Si(111):H (1 H on each outermost Si), recoil ejection of SiH from the surface, kick 25° from the outward normal at a random open azimuth to the group SiH as a whole, which has 3 Si-Si bonds to the surface and whose Si lies 1.50 Å below the highest atom, 1.15 nm² cell at 0 K, one trajectory after a recoil of 10.03 eV | r²SCAN molecular dynamics | force on SiH at 93.36 fs (positive back toward the surface) 0.47 eV/Å | force on SiH at 119.26 fs (positive back toward the surface) 0.38 eV/Å | force on SiH at 149.94 fs (positive back toward the surface) 0.19 eV/Å